Computed values

Ru4FeAl3 (P4/mmm), -0.75% strain applied along the [001] axis; r²SCAN; V/N 13.1 Å^3/atom